Relaxed structures from a DFT study of these cases:
- an O vacancy with added F near the interface of amorphous Hf0.5Zr0.5O2 on amorphous SiO2
- an O vacancy near the interface of amorphous Hf0.5Zr0.5O2 on amorphous SiO2

They can include metastable forms and reference structures, such as a clean host or a free molecule. Learned potentials proposed many of the starting structures, and made any amorphous part.

A periodic cell (FHf20O150Si35Zr20, charge +3), relaxed in r2SCAN:
226
Lattice="11 0 0 0 11 0 0 0 24.4819" pbc="T T T"
O 6.965 3.504 0.085
Hf 8.062 7.349 0.123
Si 8.068 2.308 0.243
Zr 3.28 10.673 0.234
O 1.246 3.306 0.521
O 0.878 8.561 0.48
Hf 4.305 7.521 0.877
O 7.309 1.1 1.078
O 9.314 2.879 1.138
Zr 10.609 4.637 1.16
O 6.215 7.998 1.248
Hf 10.801 10.188 1.202
O 1.581 0.231 1.334
O 8.992 8.879 1.38
Zr 7.074 9.962 1.494
O 8.732 5.954 1.558
O 4.016 0.858 1.849
Zr 2.369 2.106 1.943
O 3.441 9.234 1.855
O 9.721 0.357 2.367
O 0.636 5.838 2.36
O 3.426 6.661 2.452
O 4.117 3.341 2.604
Hf 5.651 1.93 2.829
O 0.397 2.132 2.912
O 0.245 9.007 2.906
O 7.325 3.08 2.989
O 5.756 10.782 2.981
Hf 9.159 2.029 3.219
Hf 1.648 7.561 3.246
O 9.746 4.195 3.316
Hf 7.88 5.08 3.258
O 7.541 9.195 3.329
O 1.214 3.287 3.385
Zr 9.357 8.334 3.459
Zr 3.628 10.422 3.539
Zr 4.054 5.123 3.749
O 5.982 5.601 3.667
O 2.513 1.062 3.916
O 8.069 0.704 4.389
O 8.378 6.71 4.4
Zr 0.254 5.061 4.481
O 10.944 7.147 4.522
O 2.74 8.71 4.497
O 2.183 5.91 4.584
O 5.372 1.713 4.728
Zr 6.612 10.143 4.915
Hf 1.186 1.95 5.172
O 10.027 2.326 5.192
O 3.839 3.857 5.347
O 9.287 9.155 5.333
O 4.605 10.208 5.265
O 7.629 4.459 5.477
O 6.104 8.187 5.482
O 4.459 6.268 5.649
O 0.318 0.159 5.709
O 1.268 3.904 5.828
Zr 6.532 6.244 5.839
Zr 9.206 0.333 6.082
O 10.138 5.352 6.184
Hf 4.104 8.393 6.216
Zr 9.812 7.378 6.355
Hf 4.478 2.248 6.463
O 2.453 1.651 6.713
Zr 9.024 3.619 6.685
Hf 2.766 5.165 6.655
O 7.288 10.655 6.738
O 8.408 1.81 7.215
O 8.023 6.865 7.171
O 0.508 8.039 7.199
Zr 0.859 10.087 7.315
O 2.813 9.745 7.39
O 3.144 7.036 7.497
O 4.896 0.587 7.598
O 5.965 2.93 7.666
O 9.805 10.338 7.801
O 3.469 3.707 7.978
O 5.095 8.753 7.955
O 0.001 3.064 8.052
O 1.287 5.489 8.087
O 5.851 5.795 8.145
Zr 6.78 0.998 8.319
O 8.752 4.254 8.581
Zr 1.832 2.273 8.651
O 0.909 0.481 8.765
Hf 1.688 7.402 8.88
Hf 4.036 10.355 9.031
Hf 7.794 6.084 9.073
Hf 5.12 4.045 9.341
Zr 10.814 4.652 9.299
O 9.807 6.539 9.266
Hf 4.909 7.394 9.423
O 3.36 1.291 9.579
O 0.447 8.951 9.624
O 8.431 1.188 9.739
O 3.187 8.513 9.713
O 6.07 10.474 9.674
Zr 10.081 10.856 9.808
O 6.93 7.647 9.887
O 3.796 5.803 9.982
O 5.964 2.246 10.139
O 6.856 4.687 10.303
O 1.384 3.553 10.368
O 1.085 6.275 10.562
Hf 7.952 2.965 10.69
O 9.063 9.312 10.738
O 9.832 3.729 10.983
Zr 10.425 7.712 10.968
O 3.981 3.655 11.085
Zr 7.047 9.402 11.111
O 10.873 0.942 11.2
O 3.885 10.594 11.343
O 5.094 8.324 11.37
Hf 4.186 1.68 11.492
Hf 2.6 5.09 11.536
O 8.946 6.653 11.922
Hf 0.26 2.656 11.997
Si 4.165 9.31 12.287
O 7.362 10.959 12.25
O 2.366 1.905 12.434
O 7.83 2.507 12.56
O 0.366 7.881 12.662
O 5.416 1.591 13.005
O 1.054 4.378 13.062
O 3.493 5.935 13.077
O 7.268 8.227 13.071
O 2.917 8.713 13.117
Si 6.986 1.243 13.151
Si 8.385 7.049 13.363
O 5.228 9.753 13.469
Si 1.841 1.449 13.934
O 0.314 1.945 13.873
O 1.967 10.881 14.11
O 7.685 5.832 14.165
Si 0.061 7.616 14.217
Si 6.165 8.685 14.234
O 9.67 4.177 14.324
Si 4.333 6.056 14.444
O 9.447 7.754 14.373
Si 0.265 4.592 14.508
O 5.371 7.321 14.5
Si 2.296 9.37 14.478
O 7.416 0.956 14.68
O 5.074 4.619 14.664
O 0.452 6.165 14.774
O 2.769 2.196 15.007
O 0.948 8.681 15.032
Si 8.382 4.747 15.138
O 7.037 9.404 15.393
O 3.387 9.318 15.671
O 7.236 3.8 15.804
O 3.493 6.299 15.831
Si 7.635 10.877 15.834
O 0.678 3.918 15.923
Si 5.608 3.908 16.022
O 9.19 10.933 16.333
O 4.949 2.461 16.352
O 9.081 5.503 16.418
Si 3.399 2.018 16.48
O 3.111 0.536 17.025
O 0.289 1.47 16.975
O 6.817 0.306 17.153
Si 0.908 2.975 17.194
Si 3.359 9.96 17.152
O 5.111 4.826 17.286
Si 4.258 6.221 17.265
Si 10.009 0.637 17.532
O 2.497 2.946 17.476
O 5.42 7.338 17.483
Si 9 5.899 17.932
O 4.766 9.819 17.866
O 2.351 9.112 18.094
Si 6.167 10.402 18.299
O 9.16 1.783 18.398
O 3.18 6.532 18.432
O 7.715 6.615 18.423
O 0.148 3.529 18.568
O 10.324 6.47 18.57
Si 6.46 7.569 18.689
O 7.041 9.076 18.653
O 10.373 10.546 18.667
O 8.793 4.364 18.826
F 7.414 4.013 18.956
Si 2.631 7.9 19.138
Si 9.799 2.985 19.235
O 6.008 0.304 19.609
O 1.262 7.545 19.863
Si 10.727 7.188 19.983
O 5.896 7.123 20.139
Si 9.908 10.153 20.173
O 3.647 8.397 20.316
O 9.887 8.54 20.271
O 8.447 10.724 20.548
Si 7.047 0.479 20.808
O 9.703 2.912 20.831
O 7.273 2.058 20.988
O 10.447 6.117 21.174
Si 4.717 7.533 21.172
O 10.955 10.847 21.208
Si 8.401 2.822 21.833
O 3.944 6.241 21.766
O 6.337 10.928 22.139
O 7.851 4.287 22.21
O 5.413 8.435 22.35
O 1.054 7.434 22.634
Si 0.441 0.267 22.682
O 0.998 1.81 22.693
Si 10.668 6.535 22.733
O 2.607 4.055 22.803
O 5.218 4.197 22.762
Si 3.877 5.1 22.927
O 1.736 10.215 23.037
Si 6.123 9.679 23.098
O 8.652 2.01 23.222
Si 6.684 4.542 23.328
O 9.45 7.43 23.252
Si 1.963 2.786 23.581
Si 1.643 8.582 23.568
O 10.767 5.308 23.797
O 6.798 6.059 23.813
O 3.234 8.551 23.902
O 7.478 9.264 23.876
O 10.418 10.934 23.86
O 3.067 1.782 24.257
O 3.897 5.861 24.351
O 5.275 10.237 24.403

A periodic cell (FHf20O150Si35Zr20, net moment 1 μB), relaxed in r2SCAN:
226
Lattice="11 0 0 0 11 0 0 0 24.4819" pbc="T T T"
O 7.073 3.728 0.078
Hf 8.026 7.368 0.139
Si 8.017 2.401 0.197
Zr 3.293 10.763 0.262
O 0.768 8.693 0.473
O 1.211 3.304 0.562
O 7.046 1.285 0.936
Hf 4.317 7.591 0.935
O 9.326 2.819 1.099
Zr 10.623 4.672 1.172
O 6.235 7.991 1.222
O 1.579 0.271 1.302
Hf 10.795 10.303 1.275
O 9.062 8.753 1.375
O 8.694 5.894 1.519
Zr 7.291 10.12 1.482
O 3.988 0.879 1.901
O 3.397 9.258 1.935
O 9.09 0.179 1.995
Zr 2.246 2.142 2.092
O 0.636 5.943 2.327
O 4.224 3.353 2.503
O 3.426 6.704 2.512
Hf 5.693 1.95 2.732
O 5.866 10.81 2.947
O 0.248 1.627 3.016
O 7.405 3.016 2.997
O 0.234 9.117 2.966
Hf 9.289 1.933 3.124
O 9.823 4.168 3.245
Hf 7.877 4.996 3.218
Hf 1.679 7.663 3.303
O 7.558 9.123 3.29
O 1.711 3.614 3.444
Zr 9.36 8.258 3.408
O 5.947 5.476 3.645
Zr 3.73 10.476 3.556
Zr 3.94 5.021 3.685
O 2.577 1.051 3.97
O 8.223 0.617 4.373
Zr 0.374 5.04 4.398
O 8.354 6.648 4.352
O 10.947 7.153 4.494
O 2.74 8.795 4.578
O 5.375 1.708 4.671
O 2.197 6.028 4.675
Zr 6.727 10.097 4.877
Hf 1.147 2.038 5.019
O 10.016 2.382 5.219
O 9.255 9.099 5.319
O 4.726 10.178 5.262
O 3.9 3.898 5.389
O 7.634 4.412 5.443
O 6.177 8.165 5.49
O 0.319 0.203 5.649
O 4.475 6.31 5.647
Zr 6.526 6.204 5.732
O 1.281 3.91 5.88
Zr 9.241 0.377 6.103
O 10.177 5.339 6.115
Hf 4.163 8.383 6.209
Zr 9.829 7.355 6.316
Hf 4.481 2.206 6.394
O 2.455 1.645 6.65
Zr 9.051 3.65 6.625
Hf 2.781 5.184 6.653
O 7.33 10.66 6.736
O 8.041 6.767 7.127
O 8.415 1.838 7.223
O 0.518 8.058 7.198
Zr 0.925 10.111 7.182
O 2.86 9.727 7.382
O 3.191 7.034 7.547
O 4.907 0.568 7.591
O 5.947 2.902 7.647
O 9.88 10.303 7.769
O 3.457 3.702 7.995
O 5.13 8.745 7.964
O 0.032 3.035 8.095
O 1.28 5.516 8.093
O 5.827 5.758 8.171
Zr 6.795 0.985 8.292
Zr 1.863 2.251 8.566
O 8.793 4.233 8.571
O 0.975 0.422 8.704
Hf 1.686 7.419 8.878
Hf 7.791 6.033 9.028
Hf 4.05 10.344 9.022
Hf 5.127 4.011 9.318
Zr 10.838 4.634 9.303
O 9.791 6.51 9.314
Hf 4.911 7.366 9.404
O 3.374 1.278 9.58
O 8.454 1.125 9.724
O 3.198 8.511 9.722
O 0.445 8.921 9.695
O 6.087 10.451 9.677
Zr 10.153 10.775 9.766
O 6.942 7.598 9.885
O 3.803 5.786 10.008
O 5.983 2.211 10.127
O 6.886 4.63 10.281
O 1.419 3.55 10.372
O 1.098 6.269 10.575
Hf 7.988 2.91 10.656
O 9.073 9.273 10.734
O 9.853 3.695 10.984
Zr 10.422 7.662 11.003
O 10.921 0.92 11.131
O 4.013 3.637 11.097
Zr 7.065 9.366 11.088
O 3.904 10.575 11.349
O 5.113 8.298 11.372
Hf 4.214 1.662 11.472
Hf 2.611 5.064 11.525
Hf 0.296 2.623 11.963
O 8.973 6.617 12.017
Si 4.183 9.285 12.281
O 7.369 10.894 12.274
O 2.395 1.878 12.425
O 7.865 2.44 12.528
O 0.375 7.876 12.694
O 5.443 1.564 12.996
Si 7.009 1.2 13.148
O 1.041 4.345 13.065
O 3.494 5.905 13.091
O 7.272 8.196 13.102
O 2.934 8.68 13.109
Si 8.401 7.041 13.443
O 5.226 9.727 13.481
O 0.325 1.89 13.835
Si 1.856 1.417 13.917
O 1.985 10.847 14.094
Si 0.073 7.6 14.246
Si 6.166 8.667 14.25
O 7.711 5.853 14.29
O 9.657 4.157 14.352
O 9.468 7.784 14.423
Si 0.255 4.559 14.515
Si 4.324 6.04 14.459
O 5.359 7.307 14.527
Si 2.321 9.34 14.472
O 7.425 0.93 14.688
O 5.072 4.608 14.686
O 0.448 6.136 14.773
O 2.79 2.163 14.984
O 0.99 8.646 15.055
Si 8.418 4.742 15.243
O 7.03 9.394 15.41
O 3.419 9.298 15.659
O 7.23 3.781 15.832
O 3.46 6.281 15.833
O 0.71 3.866 15.901
Si 7.65 10.862 15.857
Si 5.615 3.875 16.028
O 9.202 10.912 16.349
O 4.946 2.436 16.353
Si 3.39 1.995 16.473
O 9.145 5.409 16.519
O 3.09 0.509 16.998
O 0.305 1.433 16.953
Si 3.367 9.939 17.143
O 6.832 0.289 17.177
Si 0.897 2.947 17.212
O 5.047 4.822 17.259
Si 4.17 6.217 17.294
O 2.502 2.925 17.461
Si 10.002 0.661 17.554
O 5.285 7.351 17.568
O 4.768 9.843 17.858
Si 8.923 5.713 18.082
O 2.362 9.078 18.069
O 9.15 1.816 18.344
O 7.59 6.537 18.271
Si 6.178 10.377 18.318
O 3.056 6.474 18.434
O 0.164 3.477 18.565
O 10.169 6.577 18.617
O 7.028 9.034 18.641
Si 6.437 7.523 18.697
O 10.361 10.572 18.703
O 8.723 4.348 18.908
Si 2.582 7.876 19.144
Si 9.697 3.105 19.176
F 5.5 4.162 19.183
O 5.983 0.256 19.636
O 1.196 7.606 19.857
Si 10.653 7.237 19.999
O 5.921 7.148 20.187
Si 9.892 10.213 20.216
O 3.635 8.358 20.292
O 9.862 8.607 20.36
O 8.424 10.777 20.567
Si 7.019 0.523 20.824
O 9.693 2.855 20.791
O 7.212 2.108 20.935
O 10.448 6.169 21.208
Si 4.724 7.56 21.197
O 10.934 10.914 21.246
Si 8.379 2.863 21.751
O 3.953 6.285 21.826
O 7.838 4.338 22.114
O 6.332 10.993 22.178
O 5.384 8.523 22.346
Si 0.445 0.338 22.711
O 1.013 1.875 22.71
O 1.05 7.501 22.675
O 5.222 4.224 22.788
Si 10.662 6.598 22.76
O 2.612 4.118 22.892
Si 3.898 5.144 22.991
O 1.74 10.28 23.034
Si 6.117 9.735 23.134
O 8.569 2.071 23.173
Si 6.712 4.643 23.249
O 9.433 7.473 23.27
Si 1.977 2.819 23.634
O 6.788 6.183 23.635
Si 1.608 8.67 23.605
O 10.784 5.363 23.815
O 10.438 0.025 23.906
O 7.494 9.337 23.895
O 3.187 8.603 23.981
O 3.093 1.815 24.257
O 3.946 5.916 24.409
O 5.258 10.255 24.429

A periodic cell (FHf20O150Si35Zr20, net moment 1 μB), relaxed in r2SCAN:
226
Lattice="11 0 0 0 11 0 0 0 24.4819" pbc="T T T"
O 7.063 3.714 0.074
Hf 8.021 7.358 0.135
Si 8.009 2.39 0.201
Zr 3.287 10.76 0.264
O 0.768 8.687 0.473
O 1.204 3.303 0.566
O 7.037 1.275 0.942
Hf 4.309 7.589 0.937
O 9.318 2.813 1.101
Zr 10.61 4.671 1.17
O 6.228 7.98 1.22
O 1.567 0.271 1.299
Hf 10.788 10.295 1.269
O 9.054 8.744 1.376
O 8.685 5.88 1.51
Zr 7.285 10.113 1.483
O 3.979 0.874 1.902
O 3.391 9.258 1.931
O 9.086 0.173 1.995
Zr 2.239 2.141 2.095
O 0.622 5.943 2.326
O 4.215 3.349 2.501
O 3.413 6.702 2.51
Hf 5.685 1.946 2.733
O 5.856 10.808 2.948
O 0.242 1.631 3.022
O 7.396 3.013 2.995
O 0.227 9.117 2.965
Hf 9.282 1.93 3.125
O 9.813 4.167 3.245
Hf 7.865 4.993 3.215
Hf 1.669 7.662 3.303
O 7.55 9.125 3.292
O 1.709 3.619 3.444
Zr 9.353 8.262 3.413
O 5.934 5.474 3.641
Zr 3.72 10.475 3.558
Zr 3.925 5.017 3.682
O 2.569 1.051 3.973
O 8.342 6.649 4.343
O 8.216 0.617 4.374
Zr 0.361 5.042 4.396
O 10.937 7.155 4.497
O 2.733 8.794 4.574
O 5.368 1.71 4.673
O 2.185 6.029 4.672
Zr 6.717 10.101 4.879
Hf 1.136 2.04 5.021
O 10.005 2.383 5.221
O 9.246 9.101 5.325
O 4.715 10.183 5.264
O 3.888 3.902 5.389
O 7.622 4.414 5.437
O 6.166 8.17 5.49
O 4.465 6.314 5.648
O 0.309 0.206 5.657
Zr 6.513 6.209 5.721
O 1.268 3.913 5.879
Zr 9.229 0.382 6.109
O 10.165 5.341 6.113
Hf 4.151 8.388 6.212
Zr 9.819 7.356 6.321
Hf 4.471 2.212 6.394
Zr 9.037 3.655 6.625
O 2.445 1.651 6.652
Hf 2.766 5.192 6.654
O 7.32 10.665 6.738
O 8.026 6.767 7.123
O 8.401 1.844 7.225
O 0.502 8.064 7.207
Zr 0.911 10.117 7.193
O 2.849 9.74 7.377
O 3.167 7.045 7.539
O 4.899 0.574 7.589
O 5.934 2.912 7.647
O 9.868 10.315 7.779
O 3.442 3.714 7.995
O 5.117 8.753 7.968
O 0.016 3.038 8.095
O 1.263 5.519 8.093
O 5.805 5.771 8.181
Zr 6.784 0.994 8.296
Zr 1.85 2.259 8.565
O 8.777 4.243 8.567
O 0.968 0.426 8.718
Hf 1.671 7.421 8.886
Hf 7.77 6.042 9.029
Hf 4.035 10.357 9.02
Hf 5.112 4.021 9.317
Zr 10.816 4.636 9.303
O 9.77 6.514 9.319
Hf 4.898 7.379 9.411
O 3.368 1.298 9.572
O 8.44 1.13 9.731
O 3.182 8.524 9.718
O 0.427 8.919 9.706
O 6.074 10.466 9.684
Zr 10.143 10.78 9.779
O 6.931 7.611 9.891
O 3.767 5.808 10.009
O 5.97 2.223 10.124
O 6.872 4.639 10.281
O 1.399 3.552 10.376
O 1.07 6.264 10.572
Hf 7.972 2.918 10.663
O 9.06 9.277 10.743
O 9.839 3.697 10.982
Zr 10.396 7.658 11.011
O 3.996 3.655 11.09
Zr 7.055 9.387 11.097
O 10.903 0.92 11.152
O 3.879 10.593 11.332
O 5.1 8.317 11.369
Hf 4.203 1.68 11.47
Hf 2.576 5.067 11.512
Hf 0.28 2.629 11.976
O 8.953 6.612 12.039
Si 4.167 9.31 12.268
O 7.383 10.899 12.304
O 2.384 1.903 12.427
O 7.859 2.448 12.533
O 0.369 7.849 12.692
O 5.436 1.557 12.978
O 0.99 4.359 13.074
O 3.42 5.945 13.092
O 7.253 8.203 13.097
O 2.918 8.695 13.084
Si 7.002 1.215 13.162
Si 8.38 7.051 13.461
O 5.215 9.769 13.458
Si 1.86 1.431 13.923
O 0.329 1.908 13.855
O 1.968 10.855 14.074
O 5.23 4.704 14.179
Si 0.052 7.599 14.246
Si 6.163 8.722 14.237
O 7.698 5.888 14.347
O 9.61 4.148 14.392
Si 4.367 6.089 14.39
O 9.452 7.819 14.418
Si 2.3 9.347 14.448
Si 0.212 4.558 14.534
O 5.322 7.395 14.545
O 7.41 0.968 14.712
O 0.396 6.137 14.798
O 2.826 2.147 14.984
O 0.975 8.651 15.04
Si 8.371 4.745 15.286
O 7.045 9.429 15.39
O 3.401 9.283 15.626
O 3.565 6.12 15.808
O 7.153 3.824 15.866
O 0.704 3.873 15.915
Si 7.681 10.88 15.856
O 9.241 10.942 16.318
Si 3.39 1.956 16.483
O 4.957 2.314 16.452
O 9.141 5.39 16.551
O 0.334 1.44 16.947
Si 5.962 3.482 16.936
O 3.025 0.473 16.997
Si 3.364 9.914 17.113
O 6.909 0.261 17.216
Si 0.919 2.951 17.219
Si 4.225 6.108 17.29
O 5.058 4.729 17.417
Si 10.031 0.671 17.544
O 2.523 2.918 17.458
O 5.315 7.281 17.549
O 4.801 9.837 17.758
Si 8.973 5.723 18.111
O 2.389 9.035 18.05
F 6.649 2.95 18.241
O 9.201 1.83 18.348
O 7.613 6.497 18.319
Si 6.187 10.343 18.311
O 3.079 6.428 18.393
O 0.224 3.46 18.6
O 10.209 6.624 18.596
Si 6.438 7.473 18.702
O 7.007 8.989 18.664
O 10.373 10.567 18.684
O 8.829 4.382 18.98
Si 2.619 7.827 19.112
Si 9.754 3.099 19.208
O 5.964 0.212 19.635
O 1.251 7.563 19.864
Si 10.698 7.241 19.998
O 5.92 7.065 20.187
O 3.68 8.329 20.247
Si 9.909 10.216 20.201
O 9.921 8.614 20.368
O 8.423 10.749 20.535
Si 7.019 0.493 20.808
O 9.712 2.817 20.818
O 7.222 2.075 20.933
O 10.457 6.167 21.196
Si 4.734 7.531 21.189
O 10.933 10.939 21.235
Si 8.382 2.832 21.755
O 3.937 6.276 21.828
O 7.835 4.309 22.108
O 6.341 10.97 22.168
O 5.394 8.502 22.33
Si 0.44 0.337 22.708
O 1.009 1.873 22.717
O 1.044 7.497 22.674
O 5.217 4.219 22.779
Si 10.657 6.591 22.753
O 2.608 4.114 22.897
Si 3.894 5.138 22.997
O 1.734 10.275 23.029
Si 6.114 9.718 23.127
O 8.562 2.047 23.182
Si 6.711 4.627 23.242
O 9.426 7.465 23.262
Si 1.971 2.816 23.641
O 6.794 6.168 23.623
Si 1.604 8.666 23.602
O 10.778 5.357 23.809
O 10.431 0.012 23.898
O 7.488 9.325 23.897
O 3.183 8.596 23.976
O 3.089 1.813 24.262
O 3.95 5.909 24.413
O 5.248 10.244 24.415

A periodic cell (FHf20O150Si35Zr20, charge +2, net moment 1 μB), relaxed in r2SCAN:
226
Lattice="11 0 0 0 11 0 0 0 24.4819" pbc="T T T"
O 6.964 3.664 0.135
Hf 7.926 7.318 0.137
Si 7.937 2.351 0.198
Zr 3.161 10.684 0.244
O 0.645 8.595 0.426
O 1.111 3.249 0.608
O 6.979 1.215 0.939
Hf 4.246 7.555 0.914
O 9.254 2.774 1.095
Zr 10.521 4.664 1.104
Hf 10.697 10.2 1.23
O 1.464 0.213 1.323
O 6.159 7.971 1.296
O 8.968 8.688 1.402
O 8.634 5.8 1.468
Zr 7.216 10.058 1.496
O 3.895 0.814 1.895
O 3.258 9.182 1.947
O 9.044 0.131 2.016
Zr 2.163 2.062 2.102
O 0.582 5.867 2.338
O 4.13 3.308 2.504
O 3.389 6.663 2.522
Hf 5.624 1.917 2.698
O 7.345 2.964 2.998
O 0.197 9.063 2.954
O 5.798 10.791 2.954
O 0.212 1.623 3.075
Hf 9.245 1.896 3.109
O 9.769 4.122 3.239
Hf 7.829 4.941 3.179
Hf 1.673 7.651 3.314
O 7.533 9.16 3.355
Zr 9.32 8.265 3.46
Zr 3.682 10.42 3.546
O 1.696 3.558 3.629
Zr 3.913 4.994 3.667
O 5.911 5.434 3.656
O 2.518 0.975 3.982
Zr 0.304 5.028 4.347
O 8.303 6.618 4.294
O 8.218 0.623 4.412
O 10.923 7.128 4.51
O 2.743 8.749 4.605
O 5.352 1.715 4.663
O 2.171 5.991 4.697
Zr 6.685 10.162 4.907
Hf 1.105 1.935 5.057
O 10.017 2.4 5.288
O 4.68 10.212 5.283
O 3.899 3.941 5.427
O 9.272 9.062 5.396
O 7.629 4.402 5.458
O 6.197 8.216 5.55
O 0.307 0.15 5.719
Zr 6.553 6.237 5.692
O 4.489 6.367 5.654
O 1.305 3.9 5.903
Zr 9.228 0.381 6.149
O 10.221 5.295 6.129
Hf 4.194 8.434 6.242
Hf 4.5 2.236 6.393
Zr 9.906 7.346 6.362
O 2.479 1.69 6.676
Zr 9.025 3.676 6.665
Hf 2.866 5.29 6.664
O 7.316 10.717 6.764
O 8.098 6.703 7.111
O 0.583 8.078 7.204
O 8.445 1.865 7.277
Zr 0.897 10.128 7.324
O 2.845 9.751 7.476
O 4.93 0.628 7.625
O 3.315 7.074 7.623
O 5.973 2.959 7.655
O 9.851 10.376 7.859
O 0.123 3.197 8.016
O 3.493 3.779 8.018
O 5.168 8.85 7.999
O 1.339 5.602 8.062
O 5.898 5.834 8.205
Zr 6.808 1.065 8.331
Zr 1.93 2.327 8.606
O 0.946 0.567 8.747
O 8.79 4.199 8.741
Hf 1.781 7.493 8.897
Hf 7.844 6.144 9.062
Hf 4.093 10.393 9.061
O 9.874 6.595 9.212
Hf 5.169 4.099 9.315
Zr 10.933 4.741 9.322
Hf 4.996 7.45 9.424
O 3.414 1.325 9.614
O 0.527 9.04 9.621
O 6.152 10.556 9.728
O 8.526 1.328 9.76
O 7.044 7.759 9.845
O 3.276 8.565 9.797
Zr 10.159 10.977 9.824
O 3.902 5.862 10.026
O 6.091 2.339 10.165
O 1.456 3.648 10.377
O 6.908 4.78 10.354
Hf 8.081 3.135 10.577
O 1.155 6.348 10.554
O 9.135 9.435 10.77
Zr 10.481 7.798 10.919
O 4.056 3.676 11.054
O 9.895 3.841 11.087
Zr 7.122 9.487 11.146
O 10.966 1.115 11.169
O 5.221 8.362 11.388
O 4.001 10.629 11.405
Hf 4.263 1.72 11.5
Hf 2.758 5.133 11.563
O 8.964 6.781 11.831
Hf 0.364 2.784 12.055
O 7.473 0.175 12.204
Si 4.258 9.311 12.312
O 2.474 1.993 12.445
O 0.394 7.95 12.621
O 5.488 1.712 13.035
O 8.01 2.603 13.059
O 1.374 4.434 13.109
O 3.804 5.772 13.114
O 7.336 8.292 13.128
O 3.005 8.663 13.104
Si 6.983 1.221 13.312
Si 8.45 7.092 13.311
O 5.308 9.719 13.531
O 0.389 1.907 13.84
Si 1.932 1.473 13.92
O 10.02 4.464 13.983
O 7.768 5.806 13.997
O 2.24 10.92 13.988
Si 0.138 7.71 14.19
Si 6.206 8.618 14.321
O 7.758 3.242 14.397
O 9.527 7.691 14.368
Si 2.377 9.399 14.434
Si 0.548 4.767 14.503
Si 4.469 5.933 14.571
O 5.462 7.235 14.599
O 7.241 0.721 14.792
Si 8.61 4.651 14.758
O 0.732 6.335 14.769
O 0.929 8.891 14.932
O 2.732 2.243 15.068
O 5.23 4.556 15.052
O 7.033 9.245 15.551
O 3.388 9.244 15.679
O 3.403 6.202 15.78
O 0.692 4.012 15.915
Si 7.585 10.731 15.994
O 8.89 5.079 16.299
O 9.146 10.87 16.384
Si 5.324 3.796 16.495
Si 3.147 1.922 16.599
O 4.707 2.313 16.645
F 6.85 3.577 16.799
O 0.093 1.557 16.889
O 2.743 0.417 16.96
Si 0.712 3.037 17.217
Si 3.203 9.893 17.157
O 6.794 0.178 17.311
Si 3.877 6.156 17.337
Si 9.892 0.697 17.572
O 2.279 2.872 17.576
O 4.626 4.742 17.601
O 4.95 7.336 17.615
Si 8.651 5.604 17.854
O 7.299 6.448 17.932
O 4.585 9.94 17.899
O 2.195 9.028 18.054
O 8.994 1.812 18.361
O 2.672 6.415 18.362
Si 6.025 10.306 18.41
O 10.922 3.592 18.518
O 9.851 6.529 18.454
Si 6.215 7.399 18.625
O 6.797 8.908 18.694
O 10.31 10.631 18.718
O 8.46 4.344 18.839
Si 9.482 3.146 19.149
Si 2.331 7.816 19.123
O 5.836 0.181 19.73
O 0.903 7.609 19.769
Si 10.365 7.192 19.851
O 5.755 6.949 20.124
O 9.594 8.578 20.214
Si 9.762 10.186 20.182
O 3.442 8.196 20.262
O 8.32 10.807 20.546
O 9.516 2.923 20.767
Si 6.907 0.505 20.869
O 7.058 2.098 20.97
O 10.221 6.154 21.105
Si 4.589 7.45 21.148
O 10.819 10.792 21.262
Si 8.232 2.873 21.759
O 3.842 6.204 21.858
O 7.681 4.334 22.17
O 5.29 8.471 22.241
O 6.273 10.962 22.246
O 0.904 7.458 22.588
Si 0.325 0.27 22.705
O 0.885 1.812 22.73
Si 10.517 6.547 22.658
O 2.48 4.057 22.924
O 5.084 4.149 22.871
Si 3.764 5.082 23.034
O 1.629 10.222 23.045
Si 6.001 9.651 23.11
O 8.476 2.062 23.166
O 9.294 7.397 23.239
Si 6.565 4.594 23.323
Si 1.49 8.584 23.557
Si 1.849 2.755 23.655
O 10.688 5.316 23.734
O 6.61 6.133 23.742
O 7.369 9.253 23.904
O 10.313 10.965 23.901
O 3.064 8.521 23.961
O 2.962 1.747 24.287
O 3.803 5.866 24.446
O 5.108 10.121 24.411
